{"formula": "Cu4As(110) surface", "sg": "I4/m", "case": "thickness t = 4.1 Å", "xc": "PET-MAD-S 1.6 (machine-learned potential)", "surface energy [J/m2]": 1.64}
{"formula": "V2MoSi", "sg": "Ama2", "case": "(110) surface, 9.6 Å film", "xc": "r2SCAN", "density of states within about 0.2 eV of the Fermi level [states/eV per atom]": 0.870}
{"formula": "MoTaTi4Zr2Ge4", "sg": "I4mm", "xc": "optB88-vdW", "density of states within about 0.4 eV of the Fermi level [states/eV per atom]": 0.750}
{"formula": "AgLi3K4Se4", "sg": "I-42m", "xc": "PET-MAD-S 1.6 (machine-learned potential)", "bulk modulus [GPa]": 26}
{"formula": "Y2Pd3CuGa4", "sg": "P-4m2", "case": "neutral Pd vacancy (5-fold site), 30-atom cell, from the pure elements", "xc": "PET-MAD-S 1.6 (machine-learned potential)", "remark": "doubtful: it relaxed to a cell whose proportions differ from the given one's by over 8%", "formation energy [eV]": 1.22}
{"formula": "In5GaPSb5", "sg": "Cm", "case": "Cd substituting for In (site 1 of 5), 1 in 15", "xc": "r2SCAN", "substitution energy [eV]": 0.53}
{"formula": "ordered In0.4Al0.6P0.2As0.8", "sg": "I-4m2", "case": "Si_As (site 1 of 2), 1/12 substitution", "xc": "r²SCAN+SOC", "remark": "doubtful: it includes the strain energy of another functional's geometry", "substitution energy [eV]": 2.10}
{"formula": "Hf6CN5", "sg": "C2/m", "case": "(100) surface, 20.3 Å film", "xc": "LDA", "density of states within about 0.2 eV of the Fermi level [states/eV per atom]": 0.265}
{"formula": "Mg6Ag2Ga", "sg": "P-3m1", "case": "neutral Ag vacancy, 36-atom cell, from the pure elements", "xc": "HSE06", "remark": "doubtful: it includes the strain energy of another functional's geometry", "formation energy [eV]": 0.87}
{"formula": "K5AgO2Cl2", "sg": "Cmmm", "xc": "DD-r²SCANH", "computed widest gap near the Fermi level [eV]": 4.978, "computed gap between filled and empty levels [eV]": 4.978}
{"formula": "Ti3Co4Ge4", "sg": "Immm", "xc": "MACE-MPA-0 (machine-learned potential)", "volume [Å³/atom]": 13.8}
{"formula": "Ru2IrCo", "sg": "P-6m2", "case": "Ni substituting for Ir, 25% Ni", "xc": "PBEsol", "density of states within about 0.4 eV of the Fermi level [states/eV per atom]": 1.125, "spin polarisation near the Fermi level [%]": 0.76, "largest spin moment on one atom [μB]": 0.920}